Computed values

A neutral Mo-on-Nb antisite in Nb2MoCu (P4/mmm) (32-atom cell) was studied in HISS, where its N(E) within ~0.4 eV of EF equals 0.590 states/eV per atom.

Within HSEsol, Mg2Sc2Pd3Pt9 intermetallic (I4/mmm, No. 139) is found to have a N(E) within ~0.4 eV of EF of 0.625 states/eV per atom and a mixing energy relative to MgScPd6 and MgScPt6 in the P4/mmm structure of 7.365 meV atom⁻¹.

A neutral copper vacancy defect in Ti2Rh9Cu intermetallic (P4/mmm, No. 123) (48-atom cell) was studied in HSE06, where its N(E) within ~0.4 eV of EF equals 0.581 states/eV per atom.

Niobium on the iridium site in copper nickel iridium sulfide (CuNiIrS4) (Imma, No. 74) (1 in 4) was studied in r2SCAN, where its N(E) within ~0.4 eV of EF equals 0.389 states/eV per atom.

Within MS0, tungsten boride (W3B2) (P4/mbm, No. 127) is found to have a N(E) within ~0.4 eV of EF of 0.426 states/eV per atom.

Within LDA, GaSn7Si6Ge10 (P1) (far pair) (remark: doubtful) is found to have a N(E) within ~0.4 eV of EF of 0.123 states/eV per atom.

Within HSE06, tin on the indium site in Ni2Au2In intermetallic (C2/c, No. 15) (1 in 6) is found to have a N(E) within ~0.4 eV of EF of 0.386 states/eV per atom.

A neutral zirconium vacancy defect in zirconium titanium carbide (Zr2TiC3) (I4/mmm, No. 139) (30-atom cell) was studied in HSE06, where its N(E) within ~0.4 eV of EF equals 0.205 states/eV per atom.

Within r²SCAN+SOC, titanium on the zirconium site (13-fold site) in Zr5Ru intermetallic (C2/m, No. 12) (1 in 30) is found to have a N(E) within ~0.4 eV of EF of 1.091 states/eV per atom.

Within HSE06, a neutral interstitial carbon atom in yttrium manganese chromium silicide (YMnCrSi2) (I-4m2, No. 119) (25-atom cell) is found to have a N(E) within ~0.4 eV of EF of 0.276 states/eV per atom, a spin polarization around the Fermi energy of 11.01 %, a M_tot per cell of 3.119 Bohr magnetons and a maximum spin magnetic moment on a single atom of 3.897 Bohr magnetons.

Within rMS-RPBEl, BaTeSe2 (P4mm, No. 99) is found to have a N(E) within ~0.4 eV of EF of 0.253 states/eV per atom.

A neutral tin antisite on the indium site in nickel indium tin selenide (Ni3InSnSe2) (R-3m, No. 166) (28-atom cell) was studied in HSEsol, where its N(E) within ~0.4 eV of EF equals 0.308 states/eV per atom.

Iridium on the ruthenium site in L12 NbRu3 (1 in 24) was studied in PBEsol, where its N(E) within ~0.4 eV of EF equals 1.063 states/eV per atom.

AuInSSe (Cm, No. 8) was studied in r2SCAN (remark: doubtful: this method may have relaxed the cell to another structure than the given one), where its N(E) within ~0.4 eV of EF equals 0.205 states/eV per atom.

ZrIrGa5 intermetallic (P4/mmm, No. 123) was studied in PBEsol, where its N(E) within ~0.4 eV of EF equals 0.377 states/eV per atom.

Within r2SCAN, Sn substituting for Si in SrAuSi (P-6m2) (1 in 8) is found to have a N(E) within ~0.4 eV of EF of 0.503 states/eV per atom.